With PBE0-D3(BJ)//ωB97X-D3(BJ), we obtain for the electron-attachment-induced cleavage of vapor-phase WF5(NiPr2) into neutral WF4(NiPr2) and the atomic fluorine anion (remark: not checked against measurements) a thermodynamic threshold (T = 0 K) of 1.12 eV.
With r2SCAN-D4//ωB97X-D3(BJ), we obtain for the gas-phase dissociative electron attachment e⁻ + Ti(CH2tBu)Cl3 → TiCl3 + CH2tBu⁻ (remark: not checked against measurements) a thermodynamic threshold (T = 0 K) of 2.24 eV.
With B2GP-PLYP-D3(BJ)//ωB97X-D3(BJ), we obtain for the gas-phase dissociative ionization e⁻ + SbMe2(NEt2) → SbMe2⁺ + NEt2 + 2 e⁻ (remark: not checked against measurements) a thermodynamic threshold (T = 0 K) of 9.70 eV.
Calculations on the gas-phase dissociative electron attachment e⁻ + Ni(MeCp)F → Ni(MeCp) + F⁻ with CCSD(T)//ωB97X-D3(BJ) (remark: not checked against measurements) yield a thermodynamic threshold (T = 0 K) of 1.95 eV.